With WC, we obtain for SrNiSn2Ge (I4mm, No. 107) a D(E) averaged from about 0.2 eV below to about 0.2 eV above EF of 0.302 states/eV per atom.